Calculated properties

Formula & Space group & Method & Remark & Result \\
\hline
Ca4Ti4O11 & P1 & r2SCAN & with most of the surface rearranged & elongation of the crystal's equilibrium form 1.08; flatness of the crystal's equilibrium form 1.008; Wulff area fraction of the main facet family 13 %; ⟨γ⟩_Wulff 1.13 J m-2; E_f of a 5 nm nanoparticle -3.195 eV per atom; particle sphericity from the Wulff construction 0.95 \\
Bi₂RhCa & P4/nmm & r2SCAN+rVV10 & - & elongation of the crystal's equilibrium form 1.05; flatness of the crystal's equilibrium form 1; Wulff area fraction of the main facet family 76 %; ⟨γ⟩_Wulff 0.71 J m-2; E_f of a 5 nm nanoparticle -0.408 eV per atom; particle sphericity from the Wulff construction 0.91 \\
Ce4OsGa & C2/c & r2SCAN+rVV10 & - & elongation of the crystal's equilibrium form 1.05; flatness of the crystal's equilibrium form 1.144; Wulff area fraction of the main facet family 18 %; ⟨γ⟩_Wulff 1.18 J m-2; E_f of a 5 nm nanoparticle -0.057 eV per atom; particle sphericity from the Wulff construction 0.96 \\
TaCr₃Ag₂S₈ & R-3m & r2SCAN & - & elongation of the crystal's equilibrium form 1.01; flatness of the crystal's equilibrium form 1; Wulff area fraction of the main facet family 41 %; ⟨γ⟩_Wulff 0.71 J m-2; E_f of a 5 nm nanoparticle -0.778 eV per atom; particle sphericity from the Wulff construction 0.96 \\
corundum-type Ti2O3 & R-3c & r2SCAN+rVV10 & - & elongation of the crystal's equilibrium form 1.12; flatness of the crystal's equilibrium form 1; Wulff area fraction of the main facet family 53 %; ⟨γ⟩_Wulff 1.634 J m-2; E_f of a 5 nm nanoparticle -3.088 eV per atom; particle sphericity from the Wulff construction 0.93 \\
BiSc4Te3 & I4/mmm & r2SCAN & - & elongation of the crystal's equilibrium form 1; flatness of the crystal's equilibrium form 1.17; Wulff area fraction of the main facet family 63 %; ⟨γ⟩_Wulff 0.402 J m-2; E_f of a 5 nm nanoparticle -1.071 eV per atom; particle sphericity from the Wulff construction 0.80 \\
Co₂₀Ti₃B₆ & Fm-3m & r2SCAN & - & elongation of the crystal's equilibrium form 1; flatness of the crystal's equilibrium form 1; ⟨γ⟩_Wulff 2.764 J m-2; E_f of a 5 nm nanoparticle -0.062 eV per atom; particle sphericity from the Wulff construction 0.98 \\
Al8Ge & I4/mmm & r2SCAN & - & elongation of the crystal's equilibrium form 1; flatness of the crystal's equilibrium form 1.01; Wulff area fraction of the main facet family 41 %; ⟨γ⟩_Wulff 0.89 J m-2; E_f of a 5 nm nanoparticle 0.180 eV per atom; particle sphericity from the Wulff construction 0.96 \\
foordite tin niobate & - & r2SCAN+rVV10 & - & elongation of the crystal's equilibrium form 1.109; flatness of the crystal's equilibrium form 1.34; Wulff area fraction of the main facet family 33 %; ⟨γ⟩_Wulff 0.84 J m-2; E_f of a 5 nm nanoparticle -2.547 eV per atom; particle sphericity from the Wulff construction 0.90 \\
PdAl4Si & R-3m & r2SCAN & - & elongation of the crystal's equilibrium form 1.09; flatness of the crystal's equilibrium form 1; Wulff area fraction of the main facet family 22 %; ⟨γ⟩_Wulff 1.12 J m-2; E_f of a 5 nm nanoparticle -0.156 eV per atom; particle sphericity from the Wulff construction 0.96 \\
Fe₃Si₂O₈ & P2₁/c & r2SCAN & - & elongation of the crystal's equilibrium form 1.29; flatness of the crystal's equilibrium form 1.05; Wulff area fraction of the main facet family 29 %; ⟨γ⟩_Wulff 0.84 J m-2; E_f of a 5 nm nanoparticle -2.113 eV per atom; particle sphericity from the Wulff construction 0.908 \\
GaTa₄Si & P4/mcc & r2SCAN & - & elongation of the crystal's equilibrium form 1; flatness of the crystal's equilibrium form 1.1; Wulff area fraction of the main facet family 41 %; ⟨γ⟩_Wulff 2.66 J m-2; E_f of a 5 nm nanoparticle -0.131 eV per atom; particle sphericity from the Wulff construction 0.97 \\
CrB-type NiZr & - & r2SCAN & - & elongation of the crystal's equilibrium form 1.11; flatness of the crystal's equilibrium form 1.003; Wulff area fraction of the main facet family 45 %; ⟨γ⟩_Wulff 1.87 J m-2; E_f of a 5 nm nanoparticle -0.206 eV per atom; particle sphericity from the Wulff construction 0.93 \\
MgNi2O3(O2) & Cmcm & r2SCAN & - & elongation of the crystal's equilibrium form 1.35; flatness of the crystal's equilibrium form 1.468; Wulff area fraction of the main facet family 37 %; ⟨γ⟩_Wulff 0.57 J m-2; E_f of a 5 nm nanoparticle -1.145 eV per atom \\
Co8Pt & I4/mmm & r2SCAN & - & elongation of the crystal's equilibrium form 1.041; flatness of the crystal's equilibrium form 1; Wulff area fraction of the main facet family 46 %; ⟨γ⟩_Wulff 2.28 J m-2; E_f of a 5 nm nanoparticle 0.188 eV per atom; particle sphericity from the Wulff construction 0.95 \\
Ti5In2 & C2/m & r2SCAN & - & elongation of the crystal's equilibrium form 1.01; flatness of the crystal's equilibrium form 1.13; ⟨γ⟩_Wulff 1.703 J m-2 \\
NiCu₂O₃ & Pmmn & r2SCAN & - & elongation of the crystal's equilibrium form 1.03; flatness of the crystal's equilibrium form 1.59; ⟨γ⟩_Wulff 1.00 J m-2; E_f of a 5 nm nanoparticle -0.770 eV per atom \\
Cu₂Sr₄O₇ & P2₁/c & r2SCAN+U & - & elongation of the crystal's equilibrium form 1.21; flatness of the crystal's equilibrium form 1.26; Wulff area fraction of the main facet family 38 %; ⟨γ⟩_Wulff 0.87 J m-2; E_f of a 5 nm nanoparticle -2.114 eV per atom \\
ordered Zr₀.₇₅Ti₀.₂₅Mn₂ & P3m1 & r2SCAN & - & elongation of the crystal's equilibrium form 1.13; flatness of the crystal's equilibrium form 1; Wulff area fraction of the main facet family 40 %; ⟨γ⟩_Wulff 1.96 J m-2; E_f of a 5 nm nanoparticle 0.091 eV per atom; particle sphericity from the Wulff construction 0.96 \\
MnCd₄Te₅ & I-4 & r2SCAN+rVV10 & - & elongation of the crystal's equilibrium form 1.03; flatness of the crystal's equilibrium form 1; Wulff area fraction of the main facet family 64 %; ⟨γ⟩_Wulff 0.40 J m-2; E_f of a 5 nm nanoparticle -0.407 eV per atom; particle sphericity from the Wulff construction 0.91 \\
Ga2V3O8 & Cmce & r2SCAN & - & elongation of the crystal's equilibrium form 1.18; flatness of the crystal's equilibrium form 1.18; Wulff area fraction of the main facet family 29 %; ⟨γ⟩_Wulff 1.18 J m-2; E_f of a 5 nm nanoparticle -2.308 eV per atom; particle sphericity from the Wulff construction 0.92 \\
Sc3Fe2Si3 & Cmcm & r2SCAN & - & elongation of the crystal's equilibrium form 1.13; flatness of the crystal's equilibrium form 1.24; Wulff area fraction of the main facet family 22 %; ⟨γ⟩_Wulff 1.663 J m-2; E_f of a 5 nm nanoparticle -0.462 eV per atom; particle sphericity from the Wulff construction 0.94 \\
AuY₂ & Pnma & r2SCAN & - & elongation of the crystal's equilibrium form 1; flatness of the crystal's equilibrium form 1.002; Wulff area fraction of the main facet family 24 %; ⟨γ⟩_Wulff 1.20 J m-2; E_f of a 5 nm nanoparticle -0.463 eV per atom; particle sphericity from the Wulff construction 0.97 \\
Mo₂Pr₃N₆ & I4/mmm & r2SCAN & - & elongation of the crystal's equilibrium form 1.13; flatness of the crystal's equilibrium form 1; ⟨γ⟩_Wulff 1.28 J m-2; E_f of a 5 nm nanoparticle -1.022 eV per atom; particle sphericity from the Wulff construction 0.95 \\